DFT results

[HSE06] SnTaNbO6 (space group Cm, monoclinic), (010) slab, 7.7 Å thick film: calculated Eg = 3.81 eV